Simulation summary

HSE06 ΔSCF on r2SCAN geometries gives a Zn atom (with a share of the trapped electrons; neighbours O at 1.94, 2.01 and 2.16 Å; nearest metal Ga at 2.53 Å; 1.73 Å from the defect) at an O vacancy with one H 2.5 Å away (charge -1; as H on metal; the missing O was bonded to 1 Ga and 2 Zn; the metals nearest to the vacant site are Ga at 1.6 Å, Zn at 1.7 Å, Zn at 2.2 Å, Ga at 2.9 Å and Ga at 3.3 Å) in amorphous Ga-Zn oxide (Ga:Zn = 1:1) (remark: not checked against measurements; a learned potential made the glass; metals trap two of the electrons; without the cell's charged background, about 0.2 eV higher per unit of positive charge) a Zn 2p binding energy relative to the average for zinc in the defect-free film of -0.26 eV.
LAK ΔSCF on r2SCAN geometries gives a Zn atom (neighbours O at 2.05, 2.10, 2.10 and 2.23 Å; H at 1.70 Å; nearest metal Zn at 2.80 Å; 1.7 Å from the defect) at an O vacancy holding one H (charge -1; as H on metal; the missing O was bonded to 2 In and 1 Zn; nearest metals In at 1.4 Å, In at 2.0 Å, Zn at 3.1 Å, Zn at 3.2 Å and In at 3.7 Å) in amorphous indium zinc oxide with an atomic In:Zn ratio of 2:1 (remark: not checked against measurements; a learned potential made the glass; metals trap two of the electrons, and in HSE06 such forms are almost never as stable as charge +1; includes a lasting rearrangement of the glass; without the cell's charged background, about 0.2 eV higher per unit of positive charge) a Zn 2p binding energy relative to the average for zinc in the defect-free film of 0.25 eV.
r2SCAN ΔSCF gives a Zn atom (neighbours O at 1.94, 1.96 and 2.10 Å; H at 1.57 Å; nearest metal Zn at 2.82 Å; 1.57 Å from the defect) at an O vacancy with one H 4.1 Å away (charge -1; as H on metal; the missing O was bonded to 1 In and 3 Zn; the metals nearest to the vacant site are In at 1.4 Å, Zn at 1.8 Å, Zn at 2.1 Å, Zn at 2.7 Å and Zn at 3.3 Å) in amorphous In-Zn oxide (In:Zn = 1:3) (remark: not checked against measurements; a learned potential made the glass; it may ionize in a larger cell; metals trap two of the electrons, and in HSE06 such forms are almost never as stable as charge +1; without the cell's charged background, about 0.2 eV higher per unit of positive charge) a Zn 2p binding energy relative to the average for zinc in the defect-free film of -0.07 eV.
HSE06 ΔSCF on r2SCAN geometries predicts that the metal atom (of those within 4 Å) whose 1s level changes most at an O vacancy (charge +2) in amorphous gallium zinc oxide with an atomic Ga:Zn ratio of 2:1 (remark: not checked against measurements; a learned potential made the glass; without the cell's charged background, about 0.2 eV higher per unit of positive charge; some sites include a lasting rearrangement of the glass) has a mean shift in Zn 2p core-electron binding energy (ΔCEBE) across the 7 sites whose first coordination shell is 3 O, measured from the Zn average in the defect-free film of 0.70 eV and a mean shift in Zn 2p core-electron binding energy (ΔCEBE) across the 4 sites whose first coordination shell is 4 O, measured from the Zn average in the defect-free film of 0.43 eV.
r2SCAN ΔSCF gives a Zn atom (neighbours O at 1.92, 2.00 and 2.02 Å; H at 1.63 Å; nearest metal In at 3.05 Å; 1.63 Å from the defect) at an O vacancy holding one H (charge +1; as H on metal; the missing O was bonded to 3 In and 1 Zn; nearest metals In at 1.8 Å, Zn at 2.0 Å, In at 2.2 Å, Ga at 3.5 Å and Zn at 3.7 Å) in amorphous In-Ga-Zn oxide (In:Ga:Zn = 2:1:2) (remark: not checked against measurements; a learned potential made the glass; includes a lasting rearrangement of the glass; without the cell's charged background, about 0.2 eV higher per unit of positive charge) a Zn 2p binding energy relative to the average for zinc in the defect-free film of 0.23 eV.
r2SCAN ΔSCF gives a Zn atom (neighbours O at 1.91, 1.96, 2.02 and 2.05 Å; nearest metal Ga at 2.72 Å) in amorphous gallium zinc oxide with an atomic Ga:Zn ratio of 5:1 (defect-free, quenched sample 6) (remark: not checked against measurements; a learned potential made the glass) a Zn 2p binding energy relative to the average for zinc in the defect-free film of 0.04 eV.
HSE06 ΔSCF on r2SCAN geometries gives a Zn atom (neighbours O at 1.87, 1.92, 1.99 and 2.43 Å; nearest metal Zn at 2.60 Å; 2.4 Å from the defect) at interstitial H (charge +1; as a hydroxyl; nearest metals Zn at 2.4 Å, Zn at 2.4 Å, Zn at 2.5 Å, In at 2.7 Å and Zn at 2.7 Å) in amorphous In-Zn oxide (In:Zn = 1:5) (remark: not checked against measurements; a learned potential made the glass; without the cell's charged background, about 0.2 eV higher per unit of positive charge) a Zn 2p binding energy relative to the average for zinc in the defect-free film of 0.38 eV.
HSE06 ΔSCF on r2SCAN geometries gives a Zn atom (neighbours O at 1.88, 1.89 and 1.93 Å; nearest metal Zn at 2.64 Å; 2.19 Å from the defect) at an O vacancy (charge +2; the missing O was bonded to 1 Ga and 2 Zn; nearest metals Zn at 2.2 Å, Zn at 2.3 Å, Ga at 2.7 Å, Ga at 3.1 Å and Zn at 3.3 Å) in amorphous Ga-Zn oxide (Ga:Zn = 1:5) (remark: not checked against measurements; a learned potential made the glass; includes a lasting rearrangement of the glass; without the cell's charged background, about 0.2 eV higher per unit of positive charge) a Zn 2p binding energy relative to the average for zinc in the defect-free film of 1.00 eV.
LAK ΔSCF on r2SCAN geometries predicts that a Zn atom (neighbours O at 1.96, 2.08 and 2.12 Å; H at 1.62 Å; nearest metal Zn at 2.88 Å; 1.62 Å from the defect) at an O vacancy with one H 4.0 Å away (charge -1; as H on metal; the missing O was bonded to 1 In, 1 Ga and 1 Zn; the metals nearest to the vacant site are Ga at 1.4 Å, In at 1.7 Å, Zn at 2.2 Å, Zn at 3.3 Å and In at 3.5 Å) in amorphous InGaZnO₄ (a-InGaZnO₄) (remark: not checked against measurements; a learned potential made the glass; metals trap two of the electrons, and in HSE06 such forms are almost never as stable as charge +1; without the cell's charged background, about 0.2 eV higher per unit of positive charge) has a Zn 2p binding energy relative to the average for zinc in the defect-free film of 0.03 eV.
r2SCAN ΔSCF predicts that a Zn atom (with a share of the trapped electrons; neighbours O at 1.97, 2.08 and 2.12 Å; nearest metal In at 2.59 Å; 4.32 Å from the defect) at interstitial H (charge -1; as a hydroxyl; nearest metals Zn at 2.4 Å, Zn at 2.4 Å, Ga at 2.6 Å, In at 2.7 Å and Ga at 3.0 Å) in In-Ga-Zn oxide (amorphous, 1:3:6 metal atomic ratio) (remark: not checked against measurements; a learned potential made the glass; metals trap two of the electrons, and in HSE06 such forms are almost never as stable as charge +1; includes a lasting rearrangement of the glass; without the cell's charged background, about 0.2 eV higher per unit of positive charge) has a Zn 2p binding energy relative to the average for zinc in the defect-free film of -0.12 eV.
LAK ΔSCF on r2SCAN geometries gives a Zn atom (neighbours O at 1.99, 2.08, 2.11 and 2.20 Å; H at 1.62 Å; nearest metal Zn at 3.05 Å; 1.62 Å from the defect) at an O vacancy holding two H (charge 0; as two H on metals; the missing O was bonded to 1 In and 3 Zn; nearest metals Zn at 1.8 Å, In at 1.8 Å, Zn at 2.2 Å, Zn at 2.7 Å and In at 3.2 Å) in amorphous indium zinc oxide with an atomic In:Zn ratio of 1:2 (remark: not checked against measurements; a learned potential made the glass) a Zn 2p binding energy relative to the average for zinc in the defect-free film of 0.00 eV.
PBEsol ΔSCF on HSE06 geometries gives a Zn atom (bonded to 4 O at 1.90 to 2.12 Å; 4.0 Å from the defect's centre; 2.1 Å into the amorphous In3GaZn2O8 from the interface) at an O vacancy with added 2 H (charge +4; 0.7 Å into the amorphous HfO2 from the interface) in a stack of amorphous HfO2 on amorphous In3GaZn2O8 (remark: atoms' shifts narrowly missed their lab check; one small model of the interface; includes a wider rearrangement of the stack; the passivant doesn't stay bonded at the defect) a defect-induced shift in the Zn 2p binding energy of the same atom of 0.70 eV, an initial-state contribution to the Zn 2p core-level shift relative to the same atom without the defect of 0.67 eV and a final-state contribution to the Zn 2p core-level shift relative to the same atom without the defect of 0.03 eV.
HSE06 ΔSCF on r2SCAN geometries gives a Zn atom (with a share of the trapped electrons; neighbours O at 1.94, 1.98 and 2.00 Å; nearest metal Zn at 2.50 Å; 1.76 Å from the defect) at an O vacancy with one H 3.9 Å away (charge -1; as H on metal; the missing O was bonded to 4 Zn; the metals nearest to the vacant site are Zn at 1.6 Å, Zn at 1.8 Å, Zn at 1.9 Å, Zn at 2.1 Å and Zn at 2.9 Å) in amorphous Ga-Zn oxide (Ga:Zn = 1:2) (remark: not checked against measurements; a learned potential made the glass; it may ionize in a larger cell; metals trap two of the electrons, and in HSE06 such forms are almost never as stable as charge +1; without the cell's charged background, about 0.2 eV higher per unit of positive charge) a Zn 2p binding energy relative to the average for zinc in the defect-free film of -0.71 eV.
HSE06 ΔSCF on r2SCAN geometries gives the sulfur-zinc pair (S_N–Zn_Ga) in hexagonal GaN (charge 0, atom: Zn with 3 N at 1.97 Å and 1 S at 2.27 Å, part of the defect) (remark: such values missed their lab check, which had only other elements) a Zn 2p XPS chemical shift vs. Zn on the Ga site (q = -1) of 0.83 eV.
LAK ΔSCF on r2SCAN geometries gives the nearest metal to an H on metal at interstitial H (charge -1) in amorphous In-Ga-Zn oxide (In:Ga:Zn = 1:3:2) (remark: not checked against measurements; a learned potential made the glass; without the cell's charged background, about 0.2 eV higher per unit of positive charge; some sites aren't minima in HSE06; some sites include a lasting rearrangement of the glass; most sites probably have a lower form) a mean shift in Zn 2p core-electron binding energy (ΔCEBE) across 14 sites where the atom is zinc, measured from that element's average in the defect-free film of -0.07 eV, a minimum Zn 2p core-level binding-energy shift over 14 Zn sites (relative to the Zn mean in the defect-free film) of -0.47 eV, an Eb(Zn 2p, highest of 14 Zn sites) − Eb(Zn 2p, defect-free film mean) of 0.23 eV, a site-averaged zinc 2p core-electron binding energy shift (ΔCEBE) for the 11 sites bonded to 3 oxygen and 1 hydrogen atoms, relative to the zinc mean in the defect-free film of -0.02 eV and a site-averaged zinc 2p core-electron binding energy shift (ΔCEBE) for the 3 sites bonded to 4 oxygen and 1 hydrogen atoms, relative to the zinc mean in the defect-free film of -0.26 eV.
r2SCAN ΔSCF on HSE06 geometries gives a Zn atom (bonded to 1 N at 1.91 Å and 3 O at 1.92 to 2.08 Å; bonded to the added N; 0.5 Å into the amorphous InGaZnO4 from the interface) at an O vacancy with added N (charge +1; 0.3 Å into the amorphous InGaZnO4 from the interface) in a stack of amorphous InGaZnO₄ capped with amorphous SiO₂ (remark: atoms' shifts narrowly missed their lab check; one small model of the interface; includes a wider rearrangement of the stack) a defect-induced shift in the Zn 2p binding energy of the same atom of 0.38 eV.
HSE06 ΔSCF on r2SCAN geometries predicts that a Zn atom (neighbours O at 1.90, 1.92 and 1.95 Å; H at 1.74 Å; nearest metal In at 2.84 Å; 1.74 Å from the defect) at interstitial H (charge -1; as H on metal; nearest metals Zn at 1.7 Å, In at 2.2 Å, In at 2.4 Å, Zn at 3.1 Å and In at 3.1 Å) in amorphous indium zinc oxide with an atomic In:Zn ratio of 5:1 (remark: not checked against measurements; a learned potential made the glass; usually not the lowest form at this charge; includes a lasting rearrangement of the glass; without the cell's charged background, about 0.2 eV higher per unit of positive charge) has a Zn 2p binding energy relative to the average for zinc in the defect-free film of 0.02 eV.
LAK ΔSCF on r2SCAN geometries predicts that a Zn atom (neighbours O at 1.91, 1.96, 2.04 and 2.05 Å; nearest metal Ga at 2.98 Å; 2.41 Å from the defect) at interstitial H (charge +1; as a hydroxyl; nearest metals Zn at 2.4 Å, Ga at 2.5 Å, In at 2.7 Å, Zn at 2.8 Å and Zn at 2.9 Å) in In-Ga-Zn oxide (amorphous, 1:2:1 metal atomic ratio) (remark: not checked against measurements; a learned potential made the glass; without the cell's charged background, about 0.2 eV higher per unit of positive charge) has a Zn 2p binding energy relative to the average for zinc in the defect-free film of 0.97 eV.
LAK ΔSCF on r2SCAN geometries gives the metal atom (of those within 4 Å) whose 1s level changes most at an O vacancy (charge +2) in amorphous indium zinc oxide with an atomic In:Zn ratio of 1:1 (remark: not checked against measurements; a learned potential made the glass; without the cell's charged background, about 0.2 eV higher per unit of positive charge; some sites include a lasting rearrangement of the glass) a mean shift in Zn 2p core-electron binding energy (ΔCEBE) across 17 sites where the atom is zinc, measured from that element's average in the defect-free film of 0.59 eV, a minimum Zn 2p core-level binding-energy shift over 17 Zn sites (relative to the Zn mean in the defect-free film) of -0.06 eV, an Eb(Zn 2p, highest of 17 Zn sites) − Eb(Zn 2p, defect-free film mean) of 1.15 eV, a mean shift in Zn 2p core-electron binding energy (ΔCEBE) across the 7 sites whose first coordination shell is 3 O, measured from the Zn average in the defect-free film of 0.80 eV and a mean shift in Zn 2p core-electron binding energy (ΔCEBE) across the 10 sites whose first coordination shell is 4 O, measured from the Zn average in the defect-free film of 0.44 eV.
HSE06 ΔSCF on r2SCAN geometries predicts that a Zn atom (with a share of the trapped electrons; neighbours O at 1.92, 1.99 and 2.04 Å; nearest metal Zn at 2.51 Å; 1.68 Å from the defect) at an O vacancy (charge 0; the missing O was bonded to 1 In, 1 Ga and 2 Zn; nearest metals Zn at 1.7 Å, In at 1.7 Å, Zn at 1.8 Å, Ga at 2.4 Å and Ga at 3.6 Å) in amorphous In-Ga-Zn oxide (In:Ga:Zn = 1:4:1) (remark: not checked against measurements; a learned potential made the glass) has a Zn 2p binding energy relative to the average for zinc in the defect-free film of 0.03 eV.
LAK ΔSCF on r2SCAN geometries predicts that a Zn atom (neighbours O at 1.93, 1.94 and 2.05 Å; H at 1.86 Å; nearest metal Zn at 2.91 Å; 1.86 Å from the defect) at an O vacancy holding one H (charge +1; as H on metal; the missing O was bonded to 2 In and 2 Zn; nearest metals In at 1.9 Å, Zn at 2.0 Å, Zn at 2.2 Å, In at 3.0 Å and Ga at 3.0 Å) in In-Ga-Zn oxide (amorphous, 1:1:4 metal atomic ratio) (remark: not checked against measurements; a learned potential made the glass; without the cell's charged background, about 0.2 eV higher per unit of positive charge) has a Zn 2p binding energy relative to the average for zinc in the defect-free film of 0.80 eV.
HSE06 ΔSCF on r2SCAN geometries predicts that a Zn atom (neighbours O at 1.88, 1.90, 1.94 and 2.31 Å; nearest metal In at 3.09 Å) in In-Ga-Zn oxide (amorphous, 2:3:1 metal atomic ratio) (defect-free, quenched sample 5) (remark: not checked against measurements; a learned potential made the glass) has a Zn 2p binding energy relative to the average for zinc in the defect-free film of 0.36 eV.
r2SCAN ΔSCF gives a Zn atom (neighbours O at 1.90, 1.91, 2.02 and 2.04 Å; nearest metal Zn at 2.86 Å; 2.56 Å from the defect) at interstitial H (charge +1; as a hydroxyl; nearest metals Zn at 2.3 Å, Zn at 2.4 Å, Zn at 2.6 Å, In at 2.8 Å and Zn at 3.0 Å) in amorphous In-Ga-Zn oxide (In:Ga:Zn = 5:1:3) (remark: not checked against measurements; a learned potential made the glass; without the cell's charged background, about 0.2 eV higher per unit of positive charge) a Zn 2p binding energy relative to the average for zinc in the defect-free film of 0.24 eV.
HSE06 ΔSCF on r2SCAN geometries gives a Zn atom (neighbours O at 1.97, 1.99 and 2.06 Å; H at 1.63 Å; nearest metal Zn at 2.81 Å; 1.63 Å from the defect) at interstitial H (charge -1; as H on metal; nearest metals Zn at 1.6 Å, Zn at 1.7 Å, Zn at 2.8 Å, Zn at 2.8 Å and Ga at 3.0 Å) in amorphous In-Ga-Zn oxide (In:Ga:Zn = 2:1:3) (remark: not checked against measurements; a learned potential made the glass; usually not the lowest form at this charge; without the cell's charged background, about 0.2 eV higher per unit of positive charge) a Zn 2p binding energy relative to the average for zinc in the defect-free film of 0.16 eV.
r2SCAN ΔSCF on HSE06 geometries gives a Zn atom (bonded to 3 O at 1.89 to 1.96 Å; 2.5 Å from the defect's centre; 3.1 Å into the amorphous InGaZn4O7 from the interface) at an O vacancy (charge +2; 2.2 Å into the amorphous InGaZn4O7 from the interface) in a stack of amorphous Al2O3 on amorphous InGaZn4O7 (remark: atoms' shifts narrowly missed their lab check; one small model of the interface) a defect-induced shift in the Zn 2p binding energy of the same atom of 1.36 eV.